First-principles data

| Crystal | System | Method | Remark | Arrhenius activation energy at 250 °C, relative to the adsorbed state [eV] | log k (base 10, k in s⁻¹) for the surface reaction from the adsorbed state at 250 °C | log kb (base 10, backward reaction, s⁻¹) at 250 °C | log10 of the fraction of impinging molecules that react at 250 °C |
|---|---|---|---|---|---|---|---|
| amorphous SiO2 with 4.1×10¹⁴ OH/cm² | reaction O-H* + Ru(EtCp)2 → O-Ru(EtCp)* + EtCpH (Ru(EtCp)2 = bis(ethylcyclopentadienyl)ruthenium) at a full inhibitor layer of pivalic acid (bound by tBuCOOH + OH* → C5H9O2* + H2O; 2.8 per nm²), less one molecule per cell,, 10 Pa gas pressure, 1.45 nm² cell | transition-state theory on ωB97M-V//r2SCAN+rVV10 | not checked against measurements; an unconfirmed saddle; one patch of a glass that a learned potential made; the slab has a lower form; with estimated vibrations | 2.32 | -11.3 | 6.5 | -20.3 |